* NiZnAs [F-43m]: PBEsol+DMFT maximum long-time d-shell magnetic moment in the paramagnetic phase 0.053 μ_B, largest instantaneous d-shell magnetic moment 0.945 μ_B, quasiparticle mass renormalization 1.158
* Au3Cr [Pm-3m, no. 221]: PBEsol+DMFT maximum long-time d-shell magnetic moment in the paramagnetic phase 4.529 μ_B, largest instantaneous d-shell magnetic moment 4.584 μ_B
* PdAg [Pmmn], on the lattice of AuAg: PBEsol+DMFT maximum long-time d-shell magnetic moment in the paramagnetic phase 0.021 μ_B, largest instantaneous d-shell magnetic moment 0.596 μ_B, quasiparticle mass renormalization 1.052
* YRhIn2 [Cmcm]: PBEsol+DMFT maximum long-time d-shell magnetic moment in the paramagnetic phase 0.028 μ_B, largest instantaneous d-shell magnetic moment 1.142 μ_B, quasiparticle mass renormalization 1.023
* FPdSe2 [C222_1, no. 20], uniaxial strain ε = +1% along [100]: PBEsol+DMFT maximum long-time d-shell magnetic moment in the paramagnetic phase 0.146 μ_B, largest instantaneous d-shell magnetic moment 1.004 μ_B, quasiparticle mass renormalization 1.180
* CoGaNi2 [P4/mmm, no. 123], same cell size and shape as PtNi2Ga: PBEsol+DMFT maximum long-time d-shell magnetic moment in the paramagnetic phase 1.348 μ_B, largest instantaneous d-shell magnetic moment 1.744 μ_B, quasiparticle mass renormalization 4.043
* HfNTiZr2 [Pmmm, no. 47]: PBEsol+DMFT maximum long-time d-shell magnetic moment in the paramagnetic phase 0.122 μ_B, largest instantaneous d-shell magnetic moment 1.546 μ_B, quasiparticle mass renormalization 1.047
* NV4 [Cmmm, no. 65]: PBEsol+DMFT maximum long-time d-shell magnetic moment in the paramagnetic phase 0.151 μ_B, largest instantaneous d-shell magnetic moment 1.875 μ_B, quasiparticle mass renormalization 1.316
* C2Hf2NNb [I4mm, no. 107]: PBEsol+DMFT maximum long-time d-shell magnetic moment in the paramagnetic phase 0.041 μ_B, largest instantaneous d-shell magnetic moment 1.651 μ_B, quasiparticle mass renormalization 1.036
* Mn2NiRh3Sc2 [Fmmm, no. 69]: PBEsol+DMFT maximum long-time d-shell magnetic moment in the paramagnetic phase 3.871 μ_B, largest instantaneous d-shell magnetic moment 3.980 μ_B
* MoS5SeW2 [Cm, no. 8]: PBEsol+DMFT maximum long-time d-shell magnetic moment in the paramagnetic phase 0.052 μ_B, largest instantaneous d-shell magnetic moment 1.728 μ_B
* CrHf2N3 [Immm, no. 71], (001) plane strained biaxially by +1.5%, remaining dimensions unchanged: PBEsol+DMFT maximum long-time d-shell magnetic moment in the paramagnetic phase 2.584 μ_B, largest instantaneous d-shell magnetic moment 2.955 μ_B